At the r2SCAN level, hexagonal Th3Be2Ge3H (space group P-62m) shows a phonon-limited resistivity at 300 K along the most conductive direction (r2SCAN) of 57.04 μΩ cm, a ratio of the largest to the smallest principal resistivity calculated with r2SCAN of 1.91, a phonon-limited resistivity at 77 K from the Ziman formula (r2SCAN) of 8.73 μΩ cm, a relative temperature coefficient of the electron-phonon resistivity, d(ln ρ)/dT, at 300 K of 0.38 % per K, a Drude relaxation time at 300 K (r2SCAN) of 12.5 fs and a r2SCAN plasma frequency of 2.40 eV.